Calculated properties

Crystal & Space group & Case & Theory & Remark & Result \\
\hline
hafnon (HfSiO$_4$) & - & Si-on-Hf antisite, charge +2, spin 1, about C1 symmetry, nucleus: O with 1 Si at 1.72 Å and 1 Hf at 2.38 Å, with the most spin & HSE06 hybrid DFT & a lower, rearranged state exists & oxygen-17 hyperfine interaction tensor eigenvalue closest to zero 40.8 MHz; ¹⁷O principal hyperfine coupling constant (middle by magnitude) 42.4 MHz; largest-magnitude principal value of the ¹⁷O hyperfine tensor -152 MHz; core-polarisation term of the isotropic ¹⁷O HFCC 54.8 MHz \\
Cl_O in low-density a-InGaZnO$_4$ (4.75 g/cm³) & - & O position with an original first shell of Ga at 1.83 Å, Zn at 2.00 Å and In at 2.06 Å, E$_C$ − E$_F$ = 0, w.r.t. ½Cl$_2$ and ½O$_2$ & r2SCAN meta-GGA & a learned potential made the glass; not checked against measurements; one site in one model & charged-state formation energy (q = +1) 1.49 eV \\
the gas-phase dissociative ionization e⁻ + ReF4 → ReF3 + F⁺ + 2 e⁻ & - & - & CCSD(T)//ωB97X-D3(BJ) & not checked against measurements & thermochemical onset at 0 K 21.93 eV \\
clean Ru(0001) & - & O atom (in O2Ru; bonded to Ru, and to Ru of the surface) of reacted RuO4 (split into O2Ru (on Ru) and 2 × O (on Ru)), θ = 0.99 nm⁻² & PBEsol ΔSCF on r2SCAN+rVV10 geometries & its lab check passed, but had no case like this; other products may be lower & O 1s binding energy (referenced to the Fermi level, calibrated to one measured line) 529.91 eV \\
hydrogen-passivated silicon (111) surface & - & reaction SiHSiH3(g) + H* → SiH2(SiH3)* (insertion in a surface bond) at a surface Si atom, 1.15 nm² slab cell & r2SCAN+rVV10 & not checked against measurements; no saddle was found & energy barrier measured from the start of the path 0.00 eV \\
adsorbate-free Mo(110) against non-crystalline Si$_3$N$_4$ with 4.3 NH$_2$ and 4.3 NH per square nanometre & - & initial uptake of bis(tert-butylimido)bis(dimethylamido)molybdenum after the inhibitor acetylacetone (enol) (100 Pa; a full layer wherever it stays), at 10 Pa precursor & transition-state theory on optB88-vdW//r2SCAN+rVV10 (no better than guessing on published processes) & r2SCAN+rVV10 missed its lab check on sticking probabilities; first steps on ideal surfaces, not a film's selectivity; one patch of a glass that a learned potential made; the limits are for a further step that takes 1 s or no time; the slab has a lower form; this approach missed its lab check on selectivity; uptake on Mo(110) may be too low & lower limit of log10 r$_{uptake}$(Mo(110)) − log10 r$_{uptake}$(Si$_3$N$_4$) at 150 °C 10.2; lower limit of log10 r$_{uptake}$(Mo(110)) − log10 r$_{uptake}$(Si$_3$N$_4$) at 250 °C 8.0; lower limit of log10 r$_{uptake}$(Mo(110)) − log10 r$_{uptake}$(Si$_3$N$_4$) at 350 °C 6.5; orders of magnitude by which uptake on Mo(110) is faster than on Si$_3$N$_4$ at 150 °C, upper limit 32.1; orders of magnitude by which uptake on Mo(110) is faster than on Si$_3$N$_4$ at 250 °C, upper limit 25.8; orders of magnitude by which uptake on Mo(110) is faster than on Si$_3$N$_4$ at 350 °C, upper limit 21.4 \\
non-crystalline In–Ga–Zn oxide with [In]:[Ga]:[Zn] = 1:3:2 & - & O atom (bonded to 1 In, 1 Ga and 2 Zn; 2.91 Å from the defect) at interstitial H (charge -1; as a hydroxyl; nearest metals Ga at 2.4 Å, Zn at 2.7 Å, Ga at 2.9 Å, In at 3.1 Å and In at 3.2 Å) & r2SCAN meta-GGA & such values missed their lab check; a learned potential made the glass; metals trap two of the electrons, and in HSE06 such forms are almost never as stable as charge +1; includes a lasting rearrangement of the glass & ¹⁷O NMR quadrupolar coupling parameter C_Q -2.44 MHz; asymmetry parameter of the nuclear quadrupole interaction 0.64 \\
gas-phase reaction RhCp(CO)(NCMe) → RhCp(NCMe) + CO & - & NCMe: acetonitrile & CCSD(T)//PBE0-D3(BJ) & not checked against measurements & bond dissociation enthalpy (BDE) at 298 K 220.4 kJ/mol \\
wurtzite AlN with Gd on 16.7% of the cation sites & - & (0001) film at -1% biaxial strain, one quasi-random Al40Gd8N48 cell, uniform polarization reversal through the layered hexagonal structure & r2SCAN meta-GGA & not checked against measurements & polarization reversal barrier 490.4 meV per formula unit; ΔE between final and initial polarization states, E$_{final}$ − E$_{initial}$, with dopants kept on their original sites 8.1 meV per formula unit \\
reaction MoF$_2$* + H* → MoF* + HF* on the Mo(321) surface & - & - & rev-vdW-DF2 & this method missed its lab check; the path may rise further; only an estimate, as no saddle converged & reaction barrier referenced to the separately adsorbed reactants 2.05 eV \\
pair of neutral Li and I atoms in vacuum & - & ΔE = E$_{pair}$ − ΣE_atom, lowest electronic state identified & scalar-relativistic MP2 & not checked against measurements & interatomic potential energy U(r) at r = 1.5 Å 4.023 eV; interatomic potential energy U(r) at r = 1.6 Å 1.491 eV; interatomic potential energy U(r) at r = 1.8 Å -1.624 eV; interatomic potential energy U(r) at r = 2 Å -3.112 eV \\
clean GaAs(110) surface & - & recoil ejection of As from the surface, kick 25° from the outward normal at a random open azimuth to the As atom, which has 3 As-Ga bonds to the surface and is outermost, 1.35 nm² cell at 0 K & r2SCAN meta-GGA & on a coarse k-mesh that may miss the band edges & calculated slab E$_g$ before the momentum kick 1.73 eV \\
tetragonal (P42/nmc) Hf0.5Zr0.5O2 with Sc on 6.25% of the cation sites and W on 3.12% of the cation sites & - & stress-free, one quasi-random Zr15Hf14Sc2WO64 cell & r2SCAN+rVV10 & - & Sc effective coordination number 6.4; mean bond length of scandium atoms 2.157 Å; Hf effective coordination number 6.5; mean bond length of hafnium atoms 2.135 Å; Zr effective coordination number 6.7; mean bond length of zirconium atoms 2.153 Å \\
NiSi & Pnma & free-standing 0.51 nm thick (100) film, 8 atomic layers, both faces Si-terminated and cut 0.87 Å above the next Ni layer & PBEsol on rescaled r2SCAN geometries & not checked against measurements & energy ΔE above the bulk crystalline phase (T = 0 K) 0.695 eV per atom; (E − E$_{bulk}$)/A at 0 K (A the nominal surface area) 2.41 J/m² \\
baddeleyite (ZrO$_2$) & - & C in an interstitial position, charge -1, spin 1/2, about C1 symmetry, nucleus: C with 1 O at 1.40 Å and 3 Zr at 2.19 to 2.47 Å, part of the defect and with the most spin & r2SCAN on HSE06 geometries & this charge is never the stable one & spin density integrated over the atom's Voronoi cell 0.559 electrons \\
gaseous Ir(OAc)3⁺ & - & cation of: tris(acetato)iridium & ωB97M-V//ωB97X-D3(BJ) & - & lowest-energy spin multiplicity 2 \\